First-principles data

Sc5Zn4Al (101) surface (P4/mmm), 9.7 Å film / r2SCAN+rVV10 / work function: 3.7 eV
RuCu (11-20) surface (P-6m2), 6.5 Å film / SOGGA / work function: 4.6 eV